First-principles data

Calculations on cadmium titanium nitride (Cd2Ti4N3) in P-3m1 with r2SCAN yield a crystallographic density D_x of 6.64 g/cm³, an E_compound − E_competing phases of 20 meV/atom, an atomization energy per atom of 5.28 eV/atom and a density of states at the Fermi level of 0.55 per eV per atom. With r2SCAN, we obtain for InVO4 in Cmcm a crystallographic density D_x of 4.69 g/cm³, an E_compound − E_competing phases of -44 meV/atom and an atomization energy per atom of 5.35 eV/atom. Experimentally, InVO4 (phase not stated) has a density of 4.61 g/cm³ (crystalline phase). Calculations on a (11-22) slab of actinium germanide (AcGe2) in P6/mmm with r2SCAN+rVV10 yield an E_vac − E_F of 3.47 eV. With r2SCAN, we obtain for alpha-tin a net spin moment of 0.00 μ_B/atom. Calculations on Cs2GaTaSe4S in C2 with r2SCANh yield an average volume per atom of 32.9 Å³/atom. Calculations on BaMgSe2 in Pnma with HSE06 yield a computed direct gap E_g^dir of 2.99 eV and a computed E_gap with SO coupling of 2.91 eV. With r2SCAN, we obtain for Pd3Se4 in Fd-3m a net spin moment of 0.00 μ_B/atom. Calculations on the (211) surface of La2AlRuO6 in P21/c with r2SCAN yield a surface energy of 1.36 J m-2. Calculations on the (001) surface of K3Sr2Ca2Bi3F20 in I41/amd (another cut) with r2SCAN (remark: may be polar) yield a surface energy of 2.43 J m-2. With HSE06, we obtain for lead(IV) sulfide (PbS2) in I4/mcm a computed direct gap E_g^dir of 1.36 eV. Calculations on kyawthuite (bismuth antimonate) in C2/c with HSE06 yield an E_form of -1.34 eV/atom. Calculations on LiCuBeSnS4 in Pc with HSE06 yield a computed direct gap E_g^dir of 2.65 eV and a crystallographic density D_x of 3.55 g/cm³. With r2SCAN, we obtain for hafnium iron antimonide (Hf5FeSb2) in I4/mcm a formation energy of the most stable exchange antisite pair of 0.81 eV. With r2SCAN, we obtain for Zn19Hf3Zr16NbN40 in Cm an E_form of -1.09 eV/atom. Calculations on the (210) surface of PaRu2In in Fm-3m with r2SCAN+rVV10 (remark: perhaps lowered by a distortion) yield a surface energy of 1.54 J m-2. Calculations on strontium tin fluoride (Sr3SnF2) in Cmcm with HSE06 yield a computed direct gap E_g^dir of 1.47 eV and a computed E_gap with SO coupling of 1.40 eV. Calculations on Ti4Sn2O9 in C2 with r2SCAN yield a maximum atomic magnetic moment μ_max of 0.47 μB and a J_s of 0.11 T. With r2SCAN, we obtain for a V_{O}[0] center in dysprosium thulium oxide (DyTm3O6) in Ibca (remark: 4f moments left out) a net magnetic moment of the vacancy supercell relative to the pristine supercell of 0.00 μB. With r2SCAN, we obtain for the (221) surface of VNi12CuZn2 in P4/mmm (remark: on (221), next to Ni and V) a dissociation barrier of adsorbed N2 (r2SCAN) of 0.94 eV, a r2SCAN E_act for surface dissociation of N2 (gas-phase initial state) of 0.29 eV, an adsorption energy ΔE_ads of N2 dissociated into neighboring fragments, calculated with r2SCAN of -1.55 eV and a TS energy for N2 bond scission calculated with the r2SCAN meta-GGA of 0.29 eV. With r2SCAN+rVV10, we obtain for MgCdP2S6 in C2 an average volume per atom of 21.3 Å³/atom. Calculations on sodium barium hydride (NaBaH3) in Pnma with r2SCAN yield a net spin moment of 0.00 μ_B/atom. With r2SCAN, we obtain for an intermetallic Ni2Pt7(109) slab in I4/mmm an E_vac − E_F of 5.43 eV. With r2SCAN, we obtain for intermetallic Sr6Mg16Zn7 in Fm-3m an E_form of -0.12 eV/atom. Calculations on the (10-10) surface of NbP in P63/mmc with r2SCAN yield a surface energy of 1.72 J m-2.